{"formula": "Pnma PdGe(111) on Fd-3m Si(111)", "xc": "r2SCAN+rVV10", "shortest nearest-neighbor distance across the interface [angstrom]": 2.29}
{"formula": "P63/mmc Re(0001) on P21/m V2O5(001)", "xc": "r2SCAN+rVV10", "shortest nearest-neighbor distance across the interface [angstrom]": 1.96, "interface dipole potential [eV]": -2.02}